First-principles data

| Compound | Case | Functional | Remark | Spin density integrated over the atom's Voronoi cell [electrons] |
|---|---|---|---|---|
| Si | Ni–Sn complex (Ni(i)–Sn(Si)), charge +1, spin 1/2, about Cs symmetry, nucleus: Sn with 4 Si at 2.51 to 2.66 Å and 1 Ni at 2.52 Å, part of the defect, 2.52 Å from the atom with the most spin | PBEsol on HSE06 geometries | sensitive to the k-mesh | 0.053 |